We ran HSE06 on r²SCAN geometries on the recoil ejection of SiH from the surface of pristine Si(100) in the p(2×2) buckled-dimer reconstruction after an uptake of 0.8 HBr nm⁻² (T = 0 K, supercell area 1.18 nm², outward normal recoil of the whole SiH species, with its Si atom 2.02 Å deeper than the topmost atom and 3 Si–Si bonds to the surface) (remark: the same calculation in r2SCAN missed its lab check on differences between elements' cohesive energies) and found that its frozen-geometry removal energy E_rem of neutral SiH is 6.91 eV.